Calculated properties

formula & symmetry & functional & line resistivity at 8 nm linewidth and 300 K (square cross-section, r2SCAN) [μΩ·cm] \\
\hline
CuCa2Ge2 & C2/m, No. 12 & r2SCAN & 34.3 \\